Computed values

With HISS, we obtain for interstitial O near the interface of amorphous SiO2 on amorphous InGaZnO4 (6.2 Å into the amorphous SiO2 from interface 2, bonded to 1 O + 1 Si at charge 0) (remark: one site in one model; shallow levels aren't counted) a thermodynamically stable charge state for all Fermi levels in the gap of amorphous InGaZnO4 of 0.00 e.
With r²SCAN, we obtain for Al-deficient site (V_Al) with 3 H added, close to the a-Al2O3/a-InGaZnO4 interface (1.8 Å into the amorphous Al2O3 from interface 1) (remark: one site in one model; shallow levels aren't counted) a thermodynamically stable charge state for all Fermi levels in the gap of amorphous InGaZnO4 of 0.00 e.